Simulation summary

GaRu₂P (No. 4), [001] axis strained uniaxially by -1% by PBEsol -> E_strain 0.776 meV atom⁻¹, uniaxial stress (tension positive) -1.788 GPa
AsAlN2 (P3m1) by PBE (remark: without LO-TO splitting) -> highest Γ-point phonon frequency 840 cm-1
NiFe₇ (No. 229), (111) in-plane biaxial strain of +0.8% by EAM (force field) -> average volume per atom 11.6 Å3/atom
PbSnSi₆ (No. 160), (0001) in-plane biaxial strain of -0.5% by PBE -> lattice strain Δd/d_0 of the (0001) planes 0.244 %
FeI₂ (No. 12) by rVV10 -> DOS within ~0.4 eV of E_F 0.918 states/eV per atom, maximum local spin moment 3.337 μB; vs experiment: FeI2 (CdI2 type, P-3m1): ordered moment = 3.7 μB (for Fe)
CrTiN₂ (No. 123), (110) in-plane biaxial strain of +1.2% by PBEsol -> DOS within ~0.2 eV of E_F 0.398 states/eV per atom, mean magnitude of the group velocity on the Fermi surface 4.969 10⁵ m/s, spin polarization near the Fermi level 3.55 %, maximum local spin moment 2.080 μB, E_strain 5.009 meV atom⁻¹, average in-plane normal stress (+ tensile, − compressive) 7.455 GPa
LaSiGeTaO₈ (No. 119) by AM05 -> computed minimum direct band gap 3.148 eV
GeBi₂SeTe₃ (No. 44) by PBEsol -> average volume per atom 31.7 Å3/atom
Al₂Cu₅Ag (No. 166) by PET-OMAD-S (machine-learned potential) -> bulk elastic modulus 131 GPa
ordered GaP₀.₂As₀.₈ (No. 160) by r2SCAN -> m_h* (harmonic average over directions) 0.144 m0
In₃Ag₂Au₃Pd₄ (No. 164), under 3 GPa by PBEsol -> DOS within ~0.4 eV of E_F 0.327 states/eV per atom
CrBe₁₂ (No. 139) by WC -> DOS within ~0.4 eV of E_F 0.213 states/eV per atom, spin polarization near the Fermi level -3.48 %, maximum local spin moment 1.695 μB